Simulation summary

compound & symmetry & theory & mean Bader charge on gadolinium atoms [e] & mean Bader charge on bismuth atoms [e] & mean Bader charge on chromium atoms [e] & mean Bader charge on oxygen atoms [e] \\
\hline
GdBi3Cr4O12 & Pm & r2SCAN+U & 2.17 & 1.97 & 1.86 & -1.29 \\